Simulation summary

| crystal | symmetry | system | functional | surface energy [J/m2] |
|---|---|---|---|---|
| CuTi7(CO3)16 | P-1, No. 2 | (-111) face | DFT-r2SCAN | 0.5 |
| Zr6Co2N | P21/c, No. 14 | (011) face, spin polarization neglected | DFT-r2SCAN | 1.9 |
| alpha-lanthanum sulfide | - | (100) face | r2SCAN+rVV10 | 0.7 |
| Mn4FeAl5 | P4/mmm | (105) surface | DFT-r2SCAN | 1.6 |
| TaGe | P213, No. 198 | (221) face | DFT-r2SCAN | 2.1 |
| AgCuCdSnSe4 | I-4, No. 82 | (114) face | r2SCAN+rVV10 | 0.6 |
| FeAl3Si2 | Pbcn, No. 60 | (110) face, spin polarization neglected | DFT-PBEsol | 1.4 |
| CsAg2BiS3 | P21/c, No. 14 | (210) face | r2SCAN+rVV10 | 0.4 |
| Mg2Co3Si | R-3m | (10-11) surface | DFT-r2SCAN | 1.9 |
| Lu2CdS4 | Fd-3m | (311) surface | DFT-r2SCAN | 0.8 |
| NbWB | Cmcm, No. 63 | (041) face | DFT-r2SCAN | 3.6 |
| Sc3MgN | Pm-3m, No. 221 | (310) face | DFT-r2SCAN | 1.6 |